DFT results

crystal & symmetry & case & theory & remark & average volume per atom [Å^3/atom] \\
\hline
BaSiP2O8 & C2/m & at 1.5 GPa & PBEsol & - & 12.2 \\
Al$_{4}$P$_{3}$Sb & Amm2 & under uniaxial strain of +1% in the [100] direction & PBEsol & - & 22.5 \\
intermetallic WAg$_{3}$ & Pmmm & - & PET-OMAD-S (machine-learned potential) & - & 16.2 \\
GeO$_{4}$Ti & Cmmm & - & PET-OMAD-S (machine-learned potential) & - & 9.9 \\
intermetallic MgScZn$_{4}$ & Pmmm & - & PET-OMat-S (machine-learned potential) & - & 17.4 \\
ZnSiAsP & I212121 & - & optB86b-vdW & - & 20.4 \\
intermetallic CaVPt$_{2}$Sn & I-4m2 & - & HSE06 & - & 19.8 \\
intermetallic Pd$_{6}$FeCoAg$_{4}$ & I4/mmm & - & r²SCAN & not the ground state & 15.2 \\
MgSnF$_{6}$ (magnesium hexafluorostannate) & C2/m & - & WC & - & 14.3 \\
Ru$_{3}$WO$_{8}$ (ruthenium tungsten oxide) & Immm & - & SG4 & - & 10.6 \\
intermetallic W$_{5}$Ru$_{3}$ & Cmmm & - & HSE06 & - & 15.0 \\
AlInTe2 & I222 & - & PET-OMat-S (machine-learned potential) & - & 31.2 \\